Calculated properties

## the first transition state in the aqueous cleavage of the Si-Ge bond of SiH2(GeH3)-GeH3 (a cluster model of SiGe) by OH⁻, 6 further explicit waters, etchant at 1 mol/L, associative path; at this point: Si-O forms
ωB97M-V/SMD//B3LYP-D4 results
Si(central)–Ge(leaving) Wiberg index: 0.98
intrinsic atomic orbital partial charge on the central silicon atom: 0.38 e
leaving Ge atom charge (IAO): 0.21 e
Si-O Wiberg bond order (forming bond): 0.18

## first transition state in the aqueous oxidation of the Si-Ge bond of Si(OH)3-GeH3 (a cluster model of SiGe) by peracetic acid with HF, 3 further explicit waters, etchant at 1 mol/L, its parts already together, multistep oxidation; at this point: Si-O forms and H transfer
ωB97M-V/SMD//B3LYP-D4 results
Si(central)–Ge(leaving) Wiberg index: 0.88
intrinsic atomic orbital partial charge on the central silicon atom: 1.55 e
leaving Ge atom charge (IAO): 0.13 e
Si-O Wiberg bond order (forming bond): 0.23

## the first intermediate in the aqueous cleavage of the Si-Ge bond of Si(OH)3-GeH3 (a cluster model of SiGe) by HF2⁻ with NH4⁺, 3 further explicit waters, etchant at 1 mol/L, its parts already together, associative path; at this point: adduct
ωB97M-V/SMD//B3LYP-D4 results
Si(central)–Ge(leaving) Wiberg index: 0.85
intrinsic atomic orbital partial charge on the central silicon atom: 1.60 e
leaving Ge atom charge (IAO): 0.09 e
Wiberg bond order of the new Si–F bond: 0.46

## 1st intermediate of aq. Si-Ge cleavage by HF (Si(GeH3)(OH)2-GeH3, cluster model for SiGe), 6 further explicit waters, etchant at 1 mol/L, associative path; at this point: adduct
ωB97M-V/SMD//B3LYP-D4 results
Si(central)–Ge(leaving) Wiberg index: 0.76
intrinsic atomic orbital partial charge on the central silicon atom: 1.28 e
leaving Ge atom charge (IAO): 0.01 e
Wiberg bond order of the new Si–F bond: 0.39

## the second transition state in the aqueous cleavage of the Si-Ge bond of Si(OH)3-Ge(SiH3)3 (a cluster model of SiGe) by HF2⁻, 3 further explicit waters, etchant at 1 mol/L, associative path; at this point: Si-Ge breaks
ωB97M-V/SMD//B3LYP-D4 results
Si(central)–Ge(leaving) Wiberg index: 0.36
intrinsic atomic orbital partial charge on the central silicon atom: 1.85 e
leaving Ge atom charge (IAO): -0.58 e

## the first intermediate in the aqueous cleavage of the Si-Ge bond of SiH-Ge at a corner of a ten-atom cage cut from silicon and capped with H, as on a (111) face, with Si elsewhere (a cluster model of SiGe) by F⁻, 3 further explicit waters, etchant at 1 mol/L, associative path; at this point: adduct
ωB97M-V/SMD//B3LYP-D4 results
Si(central)–Ge(leaving) Wiberg index: 0.71
intrinsic atomic orbital partial charge on the central silicon atom: 0.42 e
leaving Ge atom charge (IAO): -0.12 e
Wiberg bond order of the new Si–F bond: 0.29